Computed values

AgCl₃ (space group C2, monoclinic) was studied in PBE, where its ρ equals 2.85 g/cm^3, its signed distance to the hull of all other phases (positive above) equals 35 meV/atom and its cohesion energy equals 1.96 eV per atom.
Within PBE, BCaNi₄ (space group P6/mmm, hexagonal) is found to have a ρ of 6.28 g/cm^3, a signed distance to the hull of all other phases (positive above) of -21 meV/atom, a cohesion energy of 4.84 eV per atom and a total DOS at the Fermi energy of 0.54 per eV per atom.
AsSSe (space group P3₁21, trigonal) was studied in r2SCAN, where its ρ equals 3.42 g/cm^3 and its cohesion energy equals 2.88 eV per atom.
Within r2SCAN+rVV10, Sr₃Ga₂O₅(OH)₂·2H₂O (space group C2, monoclinic) (spin-unpolarized) is found to have a ρ of 4.32 g/cm^3 and a cohesion energy of 4.56 eV per atom.
Na₇NbSe₈Si (space group P2₁, monoclinic) was studied in r2SCAN, where its ρ equals 3.41 g/cm^3, its signed distance to the hull of all other phases (positive above) equals 4 meV/atom and its cohesion energy equals 3.43 eV per atom.
BaTe₃V₃ (space group P2₁/m, monoclinic) was studied in r2SCAN, where its ρ equals 6.11 g/cm^3 and its cohesion energy equals 4.19 eV per atom.
Within r2SCAN, MgBe2P2 (space group P-3m1) is found to have a ρ of 2.43 g/cm^3 and a cohesion energy of 3.79 eV per atom.
IrSbTe (space group Pca2₁, orthorhombic) was studied in r2SCAN, where its ρ equals 10.94 g/cm^3, its signed distance to the hull of all other phases (positive above) equals -93 meV/atom and its cohesion energy equals 4.46 eV per atom. In experiments on IrSbTe (pyrite type, P213), the density is 11.2 g/cm³ (298 K, ordered, X-ray density).
Within r2SCAN, Cs3MnF7 (space group P4/mbm) is found to have a ρ of 4.50 g/cm^3, a signed distance to the hull of all other phases (positive above) of -5 meV/atom and a cohesion energy of 4.04 eV per atom.
Fe₂Li₃O₅ (space group C2/m, monoclinic) was studied in r2SCAN, where its ρ equals 4.07 g/cm^3, its signed distance to the hull of all other phases (positive above) equals 33 meV/atom and its cohesion energy equals 4.70 eV per atom.
double perovskite lanthanum zinc titanate was studied in r2SCAN, where its ρ equals 6.54 g/cm^3, its signed distance to the hull of all other phases (positive above) equals -2 meV/atom and its cohesion energy equals 6.38 eV per atom.
Within r2SCAN+rVV10, KCaCl₃ (potassium calcium trichloride) (space group Pm3̄m, cubic) is found to have a ρ of 2.05 g/cm^3, a signed distance to the hull of all other phases (positive above) of 67 meV/atom and a cohesion energy of 3.98 eV per atom. When KCaCl3 (chlorocalcite (orthorhombic), Pnma) is measured, the density is 2.16 g/cm³.